Calculated properties

r2SCAN gives BeAlB (F-43m) a ρ_calc of 2.56 g/cm^3, an energy relative to the most stable decomposition products of -31 meV/atom and a crystal binding energy relative to isolated atoms of 4.61 eV per atom.

PBEsol gives the Ca-Sm-Rh compound Ca5Sm2Rh (R-3m) a ρ_calc of 3.43 g/cm^3 and a DOS at E_F of 1.30 per eV per atom.